adsorbate-free Mo(110), surface Mo atom (bonded to 10 Mo, and to C of the adsorbate; 0.1 Å above the adsorbate-free surface's top heavy atom; one of 2 alike) beside intact adsorbed CH2, adsorbed at an areal density of 0.89/nm²
functional: r²SCAN+rVV10
Mo-Mo bond length (min): 2.69 Å
longest Mo–Mo bond: 3.15 Å
substrate–adsorbate bond distance d(Mo–C): 2.38 Å